DFT results

(11-20) Co6PdNi surface in P3m1, trigonal, 5.0 Å thick; HSEsol (remark: doubtful: the run may have ended in a false, metastable or unconverged electronic or spin state); mean density of states in a window of roughly ±0.2 eV centred on EF 0.188 states/eV per atom; spin polarization near EF 18.92 %; maximum site-projected spin moment 2.241 Bohr magnetons
vanadium aluminum carbide MAX phase; HISS; mean density of states in a window of roughly ±0.4 eV centred on EF 0.393 states/eV per atom
La2Pd3RuGe4 in P-4m2, neutral Ge vacancy (site 1 of 3), 30-atom cell, from the pure elements; r2SCAN+SOC (remark: doubtful: it includes the strain energy of another functional's geometry); ΔEf 1.13 eV
zinc metasilicate (ZnSiO3) in Pnc2, orthorhombic, (010)-oriented surface, 7.2 Å thick; GGA-PBEsol; surface formation energy 0.78 J m-2
NbMoNi2Al4 in P-4m2, tetragonal, neutral molybdenum vacancy, 32-atom simulation cell, with respect to the elemental phases; HSE06 hybrid DFT (remark: doubtful: it includes the strain energy of another functional's geometry); ΔEf 0.51 eV
FeIr4ZnGa2 in P4/mmm, tetragonal, neutral zinc vacancy, simulation box of 32 atoms; PBEsol+DMFT; largest lasting magnetic moment of any d shell in the paramagnetic regime 2.874 Bohr magnetons; maximum short-time (τ = 0) d-shell moment 3.029 Bohr magnetons
Pt6Pd4Si5 in C2; r2SCAN meta-GGA; mean density of states in a window of roughly ±0.4 eV centred on EF 0.320 states/eV per atom
Ga4SeS3 in C2/m, monoclinic, 2D sheet, 1 monolayer; rVV10; VBM depth below vacuum 6.19 eV